DFT results

formula	system	method	remark	dissolution energy of N from NH3 with formation of H2O [eV per N]	doping-induced change in the vacuum level difference (dopant-side surface minus opposite surface) [eV]
a free-standing (101) film of 6 cation layers cut from tetragonal (P42/nmc) HfO2	indexed on a 3.6 × 3.6 × 5.2 Å cell, bare, doped with 2 N for O and 1 O vacancy per 45 Å² cell, dopants in the second cation layer	PBEsol on r²SCAN+rVV10 geometries	not checked against measurements; the doped film is only metastable	2.117	-0.93